Relaxed structures from a DFT study of these cases:
- C on O's site with added H near the interface of amorphous HfO2 on amorphous In3GaZn2O8
- C on O's site near the interface of amorphous HfO2 on amorphous In3GaZn2O8

They can include metastable forms and reference structures, such as a clean host or a free molecule. Learned potentials proposed many of the starting structures, and made any amorphous part.

A periodic cell (CGa10Hf40In30O159Zn20, charge +2), relaxed in r2SCAN:
260
Lattice="11 0 0 0 11 0 0 0 26.6804" pbc="T T T"
In 1.723 9.255 0.29
O 4.351 5.729 0.351
O 5.076 10.98 0.52
Ga 0.823 4.082 0.746
O 3.467 8.25 0.749
O 10.497 5.39 0.908
In 9.608 1.831 0.955
Zn 5.067 1.856 1.067
O 0.399 7.779 1.134
O 6.978 5.286 1.432
Zn 6.901 7.387 1.441
O 7.428 9.646 1.489
O 8.849 7.333 1.598
In 9.623 9.389 1.804
O 0.554 2.619 1.906
O 0.71 10.198 1.933
In 1.85 0.954 2.04
O 1.925 5.028 2.012
In 4.851 9.493 1.982
In 3.65 6.485 2.128
Zn 7.226 0.398 2.3
In 8.864 5.253 2.321
O 3.549 2.166 2.376
Ga 0.729 6.452 2.41
O 9.239 0.402 2.483
O 6.371 2.243 2.545
Zn 5.905 4.101 2.47
O 9.107 3.19 2.744
O 5.379 7.592 2.769
O 3.136 10.412 2.966
Zn 3.009 3.77 3.315
O 2.113 7.312 3.321
O 4.574 5 3.492
O 5.805 10.679 3.553
O 10.512 5.874 3.662
In 1.57 9.23 3.749
Zn 4.315 0.899 3.757
In 10.962 3.43 3.936
O 10.291 9.081 3.894
Zn 7.745 2.411 3.959
O 0.7 1.301 4.204
O 7.887 5.624 4.216
In 9.977 0.127 4.513
In 5.784 6.575 4.646
In 9.248 7.368 4.643
O 8.036 0.682 4.946
O 1.843 3.834 4.856
O 7.292 8.083 4.885
In 6.668 9.934 5.337
O 3.555 1.437 5.393
O 9.787 3.681 5.62
O 7.058 3.083 5.66
O 3.885 6.899 5.727
Ga 8.071 4.654 5.831
O 1.888 9.177 5.812
In 1.58 1.443 6.135
In 2.635 5.263 6.177
O 6.3 5.482 6.329
O 4.752 9.734 6.34
O 10.765 0.107 6.491
O 9.876 8.009 6.51
Ga 3.419 8.449 6.572
Ga 4.267 0.469 6.788
Zn 5.478 3.574 6.803
Zn 0.324 9.204 6.945
In 7.637 1.432 6.954
O 7.496 10.362 7.207
O 5.576 1.568 7.404
O 8.794 5.378 7.415
O 1.019 5.617 7.383
O 3.789 4.172 7.465
In 10.581 4.062 7.6
O 2.733 0.467 7.781
O 0.875 2.382 7.89
Ga 9.057 7.156 7.87
O 9.098 2.361 8.06
Zn 6.421 6.073 8.12
O 2.99 8.13 8.398
In 10.367 0.599 8.502
O 6.345 4.06 8.704
O 7.475 7.642 8.701
O 0.574 9.755 8.849
Zn 1.309 6.603 8.991
In 7.051 9.761 9.125
O 10.332 7.11 9.202
Zn 2.167 2.095 9.306
In 2.676 10.044 9.337
Zn 5.42 1.304 9.409
In 4.375 4.449 9.488
In 8.058 3.415 9.627
O 4.884 10.374 9.626
O 7.285 1.083 9.655
O 10.207 4.357 9.735
O 5.295 6.42 9.738
O 9.113 10.051 9.716
O 4.025 2.467 9.891
O 2.691 5.57 10.197
Ga 10.527 8.813 10.226
O 10.527 1.21 10.436
In 3.629 7.423 10.422
O 2.334 0.543 10.697
Ga 9.765 5.982 10.674
O 1.25 7.747 10.71
O 7.961 5.33 10.842
In 6.929 7.107 11.025
In 8.598 0.63 11.22
O 1.739 3.072 11.169
O 6.602 9.135 11.181
O 9.132 7.68 11.323
In 10.704 3.056 11.454
O 8.597 2.775 11.551
O 3.461 9.066 11.636
Ga 5.071 10.114 11.604
Zn 0.795 0.37 11.805
In 3.569 1.912 11.928
O 10.891 9.665 12.002
O 5.409 0.89 12.2
O 4.198 3.992 12.216
In 2.272 4.808 12.152
O 10.347 5.126 12.348
Zn 8.416 4.503 12.612
O 5.419 6.663 12.588
In 1.43 8.351 12.722
O 10.822 1.524 13.046
In 9.156 8.818 13.082
O 8.219 10.788 13.069
Ga 5.165 5.023 13.378
O 2.183 6.452 13.444
O 2.553 0.975 13.545
C 6.884 3.828 13.595
O 6.942 2.597 13.681
O 5.171 9.93 13.67
O 1.238 3.931 13.892
O 10.717 7.592 13.878
Zn 5.768 8.09 13.902
O 7.649 7.799 14.01
Hf 6.301 0.582 14.239
Hf 0.139 5.695 14.291
Zn 3.344 10.366 14.331
Zn 9.637 0.733 14.475
Hf 1.11 2.03 14.634
O 2.217 8.758 14.688
O 4.228 5.256 15.019
O 5.004 1.985 15.24
O 9.439 5.344 15.294
O 7.993 0.528 15.426
O 10.269 2.504 15.425
Hf 3.061 7.004 15.408
O 0.36 10.989 15.361
Zn 7.993 6.68 15.463
O 4.841 7.969 15.649
Hf 5.528 3.9 16.004
O 1.311 6.016 15.98
O 5.786 10.796 16.194
O 2.317 2.307 16.252
O 3.016 10.652 16.282
O 6.702 5.485 16.387
O 7.304 2.865 16.508
Hf 9.175 3.724 16.539
Hf 1.22 9.787 16.635
Hf 4.197 1.094 16.93
O 7.609 7.924 17.022
Hf 5.763 8.943 17.175
Hf 7.687 0.917 17.34
O 2.523 7.82 17.355
O 10.725 8.216 17.355
O 4.352 3.526 17.488
O 0.103 4.153 17.565
O 9.41 10.716 17.692
Hf 1.994 3.323 17.92
Hf 0.84 6.559 17.912
O 8.696 4.861 18.135
O 9.21 2.161 18.182
O 5.85 1.301 18.344
Hf 8.984 8.815 18.345
Hf 7.04 6.062 18.353
O 1.198 10.703 18.444
O 5.294 7.43 18.459
O 4.448 9.944 18.499
O 7.161 10.031 18.507
O 3.279 1.824 18.702
O 2.187 5.164 18.829
O 0.834 2.185 19.142
Hf 10.435 0.598 19.235
O 5.983 4.766 19.274
Hf 3.618 8.18 19.431
Hf 5.165 2.997 19.519
Hf 10.067 3.744 19.451
O 8.297 7.235 19.521
O 10.684 5.899 19.569
O 1.48 7.694 19.727
O 10.002 9.469 19.982
Hf 5.86 10.732 20.05
Hf 2.437 0.687 20.155
O 6.779 2.43 20.527
O 9.767 1.99 20.686
O 8.648 4.537 20.67
O 3.603 6.614 20.734
O 2.653 9.719 20.741
O 4.464 1.054 20.762
Hf 1.517 5.757 20.761
O 5.029 9.069 20.908
O 0.559 0.198 21.02
O 0.436 4.006 21.088
O 4.229 3.719 21.172
Hf 9.265 6.364 21.166
Hf 0.649 9.083 21.227
O 7.308 10.649 21.374
O 2.238 1.936 21.761
O 0.093 6.994 21.91
Hf 7.496 3.48 21.997
Hf 0.233 2.137 22.128
O 8.013 7.625 22.12
Hf 4.394 5.515 22.289
O 6.402 5.2 22.384
O 2.247 5.632 22.622
Hf 3.872 9.136 22.629
Hf 4.116 2.158 22.689
Hf 8.173 9.541 22.691
O 1.935 8.577 22.841
O 10.194 9.409 22.804
O 4.161 0.033 23.133
O 8.849 5.353 23.065
O 6.178 2.366 23.247
O 8.917 2.599 23.263
O 4.794 7.385 23.297
O 0.565 0.677 23.741
O 4.029 4.052 23.661
O 0.434 3.256 23.833
Hf 7.251 6.589 23.824
Hf 1.341 6.893 23.894
O 7.248 8.652 24.287
O 8.597 10.926 24.265
O 3.195 1.834 24.579
Hf 9.723 4.208 24.552
Hf 7.503 1.705 24.685
Hf 10.483 10.247 24.72
O 6.113 0.195 24.925
O 10.914 5.912 24.919
O 3.725 9.193 24.876
O 5.74 5.792 25.002
O 2.79 6.316 25.105
Hf 4.107 0.115 25.283
Hf 1.161 1.887 25.291
O 0.571 8.507 25.262
O 8.026 3.518 25.465
O 8.396 6.26 25.495
Hf 3.852 4.308 25.631
Hf 4.483 7.383 25.625
Hf 7.258 9.9 26.103
O 10.832 0.554 26.225
O 10.578 3.116 26.199
O 9.269 9.147 26.227
O 5.295 3.13 26.345
O 2.153 3.509 26.291
Zn 6.746 4.678 26.309
Hf 10.013 7.117 26.372
O 2.375 0.308 26.525
O 7.906 0.973 26.649
O 6.035 8.286 26.585

A periodic cell (CGa10Hf40In30O159Zn20, charge +2), relaxed in r2SCAN:
260
Lattice="11 0 0 0 11 0 0 0 26.6804" pbc="T T T"
O 4.378 5.733 0.343
In 1.732 9.25 0.296
O 5.082 10.992 0.518
Ga 0.838 4.076 0.747
O 3.486 8.253 0.732
O 10.505 5.381 0.91
In 9.628 1.829 0.957
Zn 5.062 1.862 1.079
O 0.421 7.767 1.131
O 7.003 5.294 1.426
Zn 6.911 7.388 1.442
O 7.432 9.651 1.487
O 8.862 7.338 1.585
In 9.625 9.386 1.808
O 0.573 2.61 1.913
O 0.705 10.191 1.933
In 1.857 0.944 2.027
O 1.944 5.041 1.988
In 4.85 9.499 1.971
In 3.659 6.494 2.113
Zn 7.225 0.408 2.289
In 8.88 5.259 2.333
O 3.554 2.155 2.398
Ga 0.741 6.447 2.417
O 9.241 0.401 2.48
O 6.404 2.26 2.509
Zn 5.919 4.114 2.455
O 9.128 3.193 2.753
O 5.384 7.602 2.765
O 3.121 10.397 2.96
Zn 3.016 3.783 3.298
O 2.126 7.317 3.319
O 4.587 5.009 3.477
O 5.778 10.7 3.537
O 10.513 5.899 3.667
Zn 4.26 0.877 3.797
In 1.557 9.224 3.763
Zn 7.742 2.425 3.946
O 10.278 9.078 3.91
In 10.966 3.407 3.963
O 7.89 5.624 4.227
O 0.667 1.294 4.252
In 9.946 0.118 4.523
In 5.761 6.576 4.652
In 9.238 7.366 4.669
O 1.836 3.895 4.805
O 8 0.677 4.915
O 7.276 8.079 4.881
In 6.618 9.924 5.304
O 3.475 1.372 5.43
O 7.042 3.087 5.648
O 9.786 3.701 5.638
O 3.856 6.904 5.744
Ga 8.067 4.649 5.839
O 1.848 9.182 5.831
In 1.518 1.31 6.208
In 2.58 5.279 6.171
O 6.292 5.479 6.329
O 4.73 9.705 6.361
O 10.684 0.072 6.528
O 9.869 7.948 6.556
Ga 3.374 8.44 6.616
Ga 4.215 0.427 6.832
Zn 5.449 3.577 6.785
In 7.594 1.415 6.914
Zn 0.281 9.194 6.976
O 7.465 10.346 7.164
O 5.531 1.568 7.366
O 3.76 4.179 7.43
O 0.987 5.587 7.431
O 8.755 5.324 7.47
In 10.558 4.035 7.641
O 2.686 0.38 7.827
O 0.811 2.325 7.935
Ga 9.073 7.091 7.929
O 9.068 2.32 8.015
Zn 6.377 6.062 8.117
O 2.923 8.105 8.429
In 10.297 0.586 8.566
O 6.28 4.043 8.726
O 7.47 7.613 8.72
O 0.499 9.758 8.887
Zn 1.353 6.71 8.969
In 6.972 9.744 9.048
O 10.337 7.034 9.278
Zn 5.348 1.361 9.367
Zn 2.043 2.088 9.394
In 2.615 9.983 9.443
In 4.28 4.473 9.451
O 7.225 1.129 9.597
In 8.019 3.362 9.562
O 4.86 10.431 9.587
O 5.254 6.421 9.709
O 9.035 10.028 9.705
O 10.013 4.26 9.801
O 3.929 2.487 9.891
O 2.623 5.617 10.176
Ga 10.479 8.793 10.261
O 10.304 1.265 10.529
O 2.219 0.553 10.73
In 3.663 7.373 10.651
Ga 9.72 5.929 10.778
O 1.253 7.86 10.758
O 7.88 5.33 10.949
In 6.913 7.16 10.971
O 6.574 9.184 11.118
In 8.416 0.541 11.195
O 1.547 3.02 11.211
O 9.098 7.674 11.334
O 8.287 2.757 11.643
In 10.488 3.08 11.624
O 3.426 9.195 11.574
Ga 5.056 10.185 11.557
Zn 0.664 0.439 11.828
In 3.513 1.959 11.933
O 10.792 9.707 12.033
In 2.028 4.838 12.068
O 5.409 0.953 12.199
O 3.985 4.059 12.184
O 10.713 5.23 12.244
Zn 7.17 4.206 12.353
O 5.119 6.86 12.407
In 1.371 8.422 12.77
O 8.048 10.71 13.035
Ga 5.134 5.118 13.15
In 9.095 8.806 13.098
O 10.748 1.538 13.184
O 2.177 6.484 13.436
O 2.585 1.003 13.567
O 5.163 9.927 13.627
C 7.778 2.517 13.8
Zn 5.715 8.085 13.85
O 7.573 7.67 13.89
O 10.679 7.661 13.937
O 1.186 3.939 13.976
Hf 6.373 0.486 14.19
O 8.682 3.136 14.159
Hf 0.169 5.757 14.299
Zn 3.365 10.395 14.327
Hf 1.185 2.067 14.661
O 2.301 8.757 14.679
Zn 9.841 0.598 14.775
O 4.356 5.273 14.89
O 5.185 2.018 15.097
O 9.512 5.372 15.338
Hf 3.117 6.979 15.344
O 8.087 0.46 15.422
Zn 8.009 6.673 15.42
O 0.512 10.849 15.352
O 4.885 7.964 15.634
O 10.508 2.328 15.775
Hf 5.628 3.923 15.887
O 1.386 6.018 15.967
O 2.484 2.377 16.211
O 5.845 10.803 16.157
O 3.118 10.702 16.294
O 6.773 5.478 16.385
O 7.379 2.843 16.482
Hf 9.264 3.71 16.531
Hf 1.382 9.72 16.683
Hf 4.305 1.183 16.857
O 7.669 7.936 16.974
Hf 5.811 8.94 17.158
Hf 7.747 0.918 17.343
O 2.574 7.834 17.327
O 4.549 3.496 17.408
O 10.792 8.19 17.367
O 0.16 4.212 17.583
O 9.476 10.712 17.675
Hf 2.018 3.323 17.899
Hf 0.891 6.535 17.91
O 8.735 4.803 18.127
O 9.226 2.148 18.233
O 5.904 1.286 18.321
Hf 7.091 6.044 18.345
Hf 9.046 8.804 18.318
O 5.361 7.408 18.434
O 4.515 9.902 18.506
O 7.218 10.026 18.484
O 1.28 10.685 18.459
O 3.348 1.859 18.663
O 2.27 5.138 18.814
O 0.874 2.172 19.096
Hf 10.489 0.585 19.232
O 6.039 4.783 19.314
Hf 3.693 8.155 19.436
Hf 5.236 2.999 19.5
Hf 10.106 3.73 19.459
O 8.36 7.22 19.489
O 10.738 5.889 19.571
O 1.549 7.672 19.714
O 10.059 9.461 19.963
Hf 5.909 10.71 20.031
Hf 2.506 0.674 20.111
O 6.838 2.42 20.508
O 4.519 1.039 20.731
O 9.837 1.971 20.697
O 8.702 4.529 20.677
O 3.663 6.584 20.728
O 2.717 9.707 20.73
Hf 1.574 5.741 20.757
O 5.089 9.044 20.909
O 0.631 0.187 21.003
O 0.504 3.988 21.071
O 4.297 3.703 21.168
Hf 9.315 6.362 21.162
Hf 0.708 9.078 21.212
O 7.362 10.639 21.351
O 2.298 1.925 21.724
O 0.144 6.985 21.901
Hf 7.532 3.473 21.992
Hf 0.306 2.122 22.122
O 8.051 7.619 22.101
Hf 4.442 5.498 22.293
O 6.449 5.192 22.389
O 2.289 5.627 22.618
Hf 3.917 9.132 22.624
Hf 4.159 2.145 22.679
Hf 8.219 9.534 22.674
O 1.979 8.57 22.83
O 10.24 9.406 22.786
O 4.209 0.03 23.119
O 8.897 5.358 23.059
O 6.214 2.353 23.234
O 8.939 2.602 23.264
O 4.835 7.377 23.292
O 0.611 0.666 23.733
O 4.063 4.035 23.658
O 0.464 3.246 23.827
Hf 7.29 6.586 23.817
Hf 1.37 6.888 23.887
O 8.633 10.922 24.248
O 7.293 8.647 24.273
O 3.221 1.821 24.567
Hf 9.75 4.204 24.551
Hf 7.538 1.698 24.678
Hf 10.517 10.243 24.71
O 6.144 0.187 24.924
O 10.95 5.905 24.921
O 3.763 9.19 24.86
O 5.774 5.788 24.993
O 2.822 6.309 25.093
Hf 4.136 0.11 25.28
Hf 1.19 1.881 25.29
O 0.601 8.503 25.253
O 8.052 3.511 25.465
O 8.429 6.247 25.485
Hf 3.871 4.307 25.628
Hf 4.515 7.379 25.612
Hf 7.291 9.893 26.094
O 10.856 0.551 26.214
O 10.605 3.11 26.197
O 9.298 9.145 26.222
O 2.178 3.498 26.295
Zn 6.771 4.672 26.306
O 5.308 3.133 26.353
Hf 10.038 7.109 26.372
O 2.395 0.299 26.523
O 7.941 0.962 26.636
O 6.064 8.284 26.569

A periodic cell (CGa10Hf40In30O159Zn20, charge +2), relaxed in r2SCAN:
260
Lattice="11 0 0 0 11 0 0 0 26.6804" pbc="T T T"
In 1.732 9.245 0.28
O 4.37 5.734 0.355
O 5.104 10.98 0.497
Ga 0.83 4.081 0.742
O 3.478 8.249 0.742
In 9.622 1.827 0.948
O 10.504 5.388 0.906
Zn 5.101 1.845 1.078
O 0.408 7.776 1.127
O 7.017 5.277 1.424
Zn 6.907 7.365 1.435
O 7.431 9.671 1.496
O 8.852 7.334 1.575
In 9.622 9.383 1.797
O 0.588 2.604 1.902
O 0.708 10.203 1.912
In 1.886 0.946 1.976
O 1.946 5.043 1.978
In 4.877 9.49 1.958
In 3.666 6.497 2.133
Zn 7.242 0.403 2.346
In 8.892 5.252 2.341
O 3.584 2.146 2.397
Ga 0.745 6.449 2.405
O 9.258 0.4 2.468
O 6.433 2.259 2.514
Zn 5.924 4.104 2.451
O 9.159 3.19 2.76
O 5.4 7.594 2.768
O 3.139 10.402 2.923
Zn 3.037 3.78 3.273
O 2.121 7.321 3.316
O 4.609 5.003 3.483
O 5.779 10.689 3.547
O 10.519 5.907 3.658
In 1.559 9.239 3.711
Zn 4.25 0.856 3.811
O 10.286 9.074 3.893
Zn 7.766 2.453 3.954
In 0.016 3.382 3.961
O 7.908 5.598 4.244
O 0.703 1.276 4.256
In 9.969 0.113 4.5
In 5.807 6.558 4.654
In 9.267 7.36 4.665
O 1.877 3.928 4.781
O 8.018 0.673 4.886
O 7.314 8.073 4.851
In 6.647 9.907 5.297
O 3.517 1.337 5.474
O 9.843 3.707 5.635
O 7.096 3.088 5.68
O 3.887 6.919 5.674
O 1.885 9.292 5.772
Ga 8.121 4.648 5.87
In 1.564 1.142 6.208
In 2.658 5.275 6.157
O 6.351 5.507 6.371
O 4.78 9.701 6.359
O 10.695 0.002 6.506
Ga 3.391 8.462 6.535
O 9.926 7.876 6.563
Zn 5.517 3.576 6.83
Ga 4.284 0.412 6.88
In 7.656 1.375 6.892
Zn 0.34 9.128 6.965
O 7.53 10.31 7.149
O 5.605 1.556 7.391
O 1.086 5.573 7.442
O 3.837 4.217 7.464
O 8.823 5.253 7.522
In 10.701 3.994 7.595
O 2.775 0.321 7.907
O 0.899 2.242 7.908
O 9.157 2.258 7.979
Ga 9.14 7.028 7.951
Zn 6.372 6.075 8.168
O 2.907 8.09 8.289
In 10.373 0.527 8.542
O 7.533 7.597 8.73
O 6.328 4.031 8.75
O 0.563 9.723 8.858
Zn 1.523 6.741 8.952
In 7.051 9.749 9.062
Zn 2.211 1.919 9.317
O 10.434 7.011 9.283
Zn 5.473 1.362 9.396
In 8.144 3.372 9.449
In 4.329 4.477 9.496
In 2.713 9.814 9.509
O 7.332 1.022 9.606
O 4.989 10.416 9.62
O 10.196 4.215 9.732
O 9.108 9.951 9.74
O 5.306 6.433 9.839
O 4.045 2.468 9.916
O 2.695 5.651 10.244
Ga 10.558 8.769 10.247
O 10.464 1.105 10.514
O 8.028 5.312 10.734
Ga 9.874 5.868 10.738
O 1.323 7.961 10.743
O 2.355 0.454 10.754
In 7.045 7.157 10.935
O 1.708 2.978 11.149
In 3.805 7.193 11.144
In 8.535 0.478 11.229
O 6.728 9.198 11.226
O 9.177 7.581 11.374
O 8.489 2.668 11.496
In 10.643 2.972 11.464
O 3.604 9.161 11.594
Ga 5.177 10.193 11.566
Zn 0.805 0.33 11.858
In 3.561 1.955 11.943
In 2.072 4.796 12.084
O 10.803 9.657 12.145
O 4.13 4.077 12.214
Zn 7.636 4.181 12.165
O 5.499 0.985 12.279
O 10.757 5.069 12.254
O 5.447 6.733 12.59
In 1.278 8.23 12.811
O 10.826 1.536 13.107
In 9.17 8.691 13.144
O 2.673 6.619 13.182
O 8.2 10.794 13.194
Ga 4.886 5.164 13.46
O 2.567 1.038 13.568
O 5.168 9.979 13.699
C 6.715 4.254 13.787
O 1.504 3.963 13.933
O 10.694 7.304 13.869
Zn 5.751 8.156 13.931
O 7.611 7.904 14.129
Hf 6.337 0.566 14.247
Zn 3.308 10.381 14.286
Zn 9.64 0.676 14.432
Hf 10.982 5.346 14.437
Hf 1.135 2.108 14.658
O 7.338 3.744 14.741
O 2.095 8.832 14.691
O 4.104 5.326 15.149
O 5.136 2.023 15.183
O 10.423 3.168 15.207
O 8.039 1.113 15.408
O 9.29 5.463 15.444
Hf 3.02 7.08 15.405
O 0.299 0.153 15.466
Zn 7.941 6.777 15.579
O 4.799 8.045 15.657
O 1.268 6.062 15.877
Hf 5.545 3.98 16.022
O 5.967 10.817 16.195
O 2.344 2.319 16.272
O 3.05 10.684 16.26
Hf 8.948 3.711 16.514
O 6.6 5.593 16.502
Hf 1.218 9.829 16.648
Hf 4.196 1.158 16.915
O 7.073 2.923 17.062
O 7.586 7.984 17.085
Hf 5.739 8.955 17.223
O 2.474 7.855 17.322
Hf 7.6 0.951 17.378
O 10.723 8.27 17.352
O 4.336 3.515 17.499
O 0.186 4.293 17.586
O 9.337 10.757 17.692
Hf 2.037 3.383 17.935
Hf 0.802 6.535 17.867
O 9.334 2.215 18.035
O 8.705 4.907 18.081
O 5.75 1.202 18.39
Hf 7.01 6.089 18.447
Hf 8.985 8.847 18.375
O 1.199 10.736 18.431
O 5.276 7.432 18.484
O 4.413 9.922 18.497
O 7.134 10.032 18.576
O 3.271 1.813 18.687
O 2.227 5.246 18.819
O 0.854 2.24 19.127
Hf 10.442 0.652 19.192
Hf 10.092 3.803 19.386
O 5.962 4.806 19.383
Hf 3.582 8.195 19.443
Hf 5.194 2.994 19.498
O 10.678 5.946 19.559
O 8.305 7.268 19.553
O 1.466 7.73 19.725
O 10.007 9.527 19.981
Hf 5.837 10.726 20.085
Hf 2.433 0.726 20.17
O 6.821 2.406 20.469
O 9.751 2.034 20.611
O 8.637 4.567 20.615
O 2.637 9.755 20.744
O 4.452 1.079 20.776
Hf 1.52 5.802 20.754
O 3.591 6.638 20.751
O 5.001 9.058 20.912
O 0.543 0.249 20.999
O 0.422 4.046 21.064
O 4.246 3.708 21.16
Hf 9.279 6.369 21.177
Hf 0.643 9.117 21.226
O 7.266 10.658 21.43
O 2.224 1.973 21.771
Hf 7.518 3.477 21.949
O 0.103 7.014 21.911
Hf 0.202 2.171 22.102
O 8.017 7.623 22.13
Hf 4.407 5.505 22.268
O 6.416 5.191 22.386
O 2.251 5.632 22.615
Hf 3.871 9.129 22.644
Hf 4.118 2.166 22.684
Hf 8.168 9.537 22.706
O 1.936 8.586 22.841
O 10.196 9.418 22.796
O 8.865 5.344 23.039
O 4.157 0.035 23.127
O 6.196 2.366 23.202
O 8.946 2.599 23.211
O 4.805 7.375 23.297
O 0.554 0.694 23.718
O 4.045 4.061 23.659
O 0.438 3.274 23.817
Hf 7.257 6.579 23.82
Hf 1.355 6.892 23.892
O 7.248 8.647 24.299
O 8.611 10.926 24.257
Hf 9.73 4.224 24.543
Hf 7.52 1.7 24.645
O 3.201 1.839 24.574
Hf 10.496 10.254 24.712
O 6.124 0.204 24.902
O 10.93 5.914 24.917
O 3.743 9.194 24.873
O 5.757 5.793 25.011
O 2.803 6.321 25.107
Hf 4.12 0.122 25.272
Hf 1.164 1.903 25.261
O 0.578 8.511 25.255
O 8.022 3.518 25.413
O 8.421 6.238 25.472
Hf 3.86 4.316 25.632
Hf 4.502 7.382 25.626
Hf 7.262 9.92 26.11
O 10.854 0.564 26.209
O 10.58 3.123 26.191
O 9.274 9.153 26.222
O 2.158 3.51 26.279
Zn 6.759 4.658 26.306
O 5.293 3.135 26.36
Hf 10.02 7.118 26.371
O 2.392 0.302 26.517
O 7.927 0.985 26.614
O 6.042 8.296 26.599
